| Compound | Space group | Case | Functional | Remark | Result |
|---|---|---|---|---|---|
| beta-trisilicon tetranitride | - | H in an interstitial position complexed with O at the N position, nitrogen site having 3 silicon neighbours, mean distance 1.73 Å, excess of spin-up over spin-down worth 1 μB at charge -1 and 0 μB at charge -2, charge -2 relaxed to a metastable form | HISS | one charge is never the lowest (negative U); a lower electronic state was found; the pair isn't bound at some charges; such values missed their lab check | structural relaxation energy of the q = -1 state from the atomic positions of the q = -2 state 2.23 eV; Huang–Rhys factor in charge state -1, starting from the geometry of charge state -2 43; energy of the effective phonon mode at charge -1, 1D configuration coordinate for the -1/-2 transition 49 meV; structural relaxation energy of the q = -2 state from the atomic positions of the q = -1 state 1.68 eV; Huang–Rhys factor in charge state -2, starting from the geometry of charge state -1 29; energy of the effective phonon mode at charge -2, 1D configuration coordinate for the -1/-2 transition 55 meV |
| layered hexagonal (held flat) AlN with Mg on 8.33% of the cation sites and Ti on 8.33% of the cation sites | - | clamped to the wurtzite phase's (0001) plane at +3% biaxial strain, one quasi-random Al40Mg4Ti4N48 cell | LDA | not checked against measurements | relative energy (wurtzite film = 0) 88.3 meV per formula unit |
| aqueous [NiF(H2O)5]²⁺ ion | - | six-coordinate octahedral, total spin 1/2 | B3LYP-D4/C-PCM with no outer waters | - | nickel–fluorine bond length 1.763 Å; shortest Ni–O(aqua) bond length 1.896 Å; greatest nickel–oxygen bond length to an aqua ligand 2.042 Å |
| gas-phase abstraction from W(CH3)6 by OH to form W(CH2)(CH3)5 and H2O | - | - | transition-state theory with Eckart tunneling on PBE0-D3(BJ)//ωB97X-D3(BJ) | not checked against measurements; overstated, as the saddle lies below the reactants | log10 rate constant (cm3 molecule-1 s-1, 100 °C, high-P limit) -10.5; log10 rate constant (cm3 molecule-1 s-1, 200 °C, high-P limit) -10.9; log10 rate constant (cm3 molecule-1 s-1, 300 °C, high-P limit) -11.2; log10 rate constant (cm3 molecule-1 s-1, 400 °C, high-P limit) -11.3 |
| interstitial oxygen near the interface between amorphous Al2O3 and the underlying amorphous InGa3Zn2O8 | - | 0.2 Å into the amorphous Al2O3 layer from interface #1, charge-+1 geometry bonded to 1 Ga + 1 O, charge--2 geometry bonded to 2 Ga + 1 Zn | HSE06 | one site in one model; a metastable level; its depth differs with its charge; this method missed its lab check; includes rebonding | vertical trap level ET − EV(a-InGa3Zn2O8) for charge -1 → -2 3.85 eV; E_relax after vertical transition (-1 → -2) 1.99 eV; vertical trap level ET − EV(a-InGa3Zn2O8) for charge -2 → -1 0.29 eV; E_relax after vertical transition (-2 → -1) 1.56 eV; ΔQ (-1/-2) 13.9 amu^½ Å |
| amorphous form of InGaZnO4 | - | In atom (neighbours O at 2.07, 2.16, 2.18 and 2.31 Å; nearest metal Ga at 2.85 Å; 5.14 Å from the defect) with the most spin in its sphere at an O vacancy holding one H (charge 0; as H on metal; the missing O was bonded to 1 In, 1 Ga and 2 Zn; nearest metals Zn at 2.0 Å, Zn at 2.0 Å, Ga at 2.5 Å, In at 2.6 Å and Ga at 3.3 Å) | HSE06 on r2SCAN geometries | not checked against measurements; a learned potential made the glass; this method's Ga and In couplings were 30 to 70% too small in two measured radicals; the isotropic part lacks core polarization; this form is never the stable one in HSE06 | Fermi contact term for ¹¹⁵In 3407 MHz; ¹¹⁵In hyperfine interaction along the principal axis of weakest coupling 3318 MHz; ¹¹⁵In hyperfine coupling tensor principal component (intermediate in magnitude) 3322 MHz; ¹¹⁵In HFCC (largest-magnitude principal component) 3582 MHz |
| nitrided SiO2 on the 4H-SiC{0001} faces | - | C atom (bonded to 4 Si at 1.83 to 1.90 Å; 2.2 Å from the defect's centre; 4.0 Å into the 4H-SiC from the interface at the Si face (0001) of 4H-SiC) at interstitial H (charge -1; 2.5 Å into the 4H-SiC from the interface at the Si face (0001) of 4H-SiC) in a stack | HSE06 | one small model of the interface | q_C (IAO, ground state) -1.10 e |
| alpha-Al2O3 | R-3c | Ca on Al's site next to F on O's site, charge +1, spin 1/2, about C1 symmetry, nucleus: Ca with 5 O at 2.07 to 2.30 Å and 1 F at 2.10 Å, part of the defect, 4.06 Å from the atom with the most spin | PBEsol on HSE06 geometries | the isotropic part lacks core polarization | a_iso for calcium-43 -6.81 MHz; anisotropic ⁴³Ca hyperfine constant b (A∥ = a + 2b) -4.10 MHz |
| interstitial H near the interface of ZrO2/SiO2 on Si(001) | - | 1.4 Å into the amorphous ZrO2 from interface 3, the second interface of SiO2 with ZrO2, bonded to 1 O at charge +1, bonded to 2 Zr at charge -1 | HISS | one site in one model; one charge is only metastable; the H stays a proton, with its electrons on the stack's own atoms; not converged with the cell's size; the same calculation in HSE06 missed its lab check | thermodynamic charge-state transition energy (0/-1) from the top of the silicon valence band -0.17 eV |
| 4H-carborundum | P6_3mc | F in an interstitial position complexed with Mg at the Si position, at the k site of Si, total magnetic moment 2 μ_B for q = +1 and 1 μ_B for q = 0 | r2SCAN | the spin is unsure; such energies were too low in their lab check | vertical luminescence energy for conduction-band electron capture, initial defect charge +1 2.08 eV; vertical photoionisation energy for hole release from charge state +1 0.53 eV |
| (Al, W)-codoped t-ZrO2 (P42/nmc) with dopants on 6.25% and 3.12% of cation sites, respectively | - | fully relaxed, single Zr29Al2WO64 SQS | r2SCAN+rVV10 | the tetragonal cell is distorted, and is tetragonal only on average | Bader charge of Al (average) 2.58 e |
| amorphous In-Ga-Zn oxide (In:Ga:Zn = 1:2:1) | - | O atom (bonded to 1 In, 1 Ga and 2 Zn; 3.00 Å from the defect) at an O vacancy holding two H (charge +2; as one H on metal and a hydroxyl; the missing O was bonded to 1 In, 1 Ga and 1 Zn; nearest metals Zn at 1.9 Å, Ga at 2.1 Å, In at 2.9 Å, Ga at 3.3 Å and Ga at 3.3 Å) | r2SCAN | not checked against measurements; a learned potential made the glass; without the cell's charged background, about 0.2 eV higher per unit of positive charge; with the core hole its sign may differ | initial-state O 1s binding energy relative to the average for oxygen in the defect-free film 0.04 eV; initial-state oxygen 1s core-electron binding energy minus that of the same atom without the defect -0.10 eV |